Computed values

a-InGaZnO₄, In atom (bonded to 5 O; to 6 O without the defect; 2.73 Å from the defect) at an O vacancy holding two H (charge +2; as one H on metal and a hydroxyl; the missing O was bonded to 2 In and 1 Zn; nearest metals In at 2.0 Å, In at 2.3 Å, Zn at 2.7 Å, Ga at 3.4 Å and Ga at 3.6 Å); HSE06 on r2SCAN geometries (remark: such values missed their lab check, which had only other elements; a learned potential made the glass; the structure isn't a minimum in HSE06); indium-115 quadrupolar coupling C_Q: 125 MHz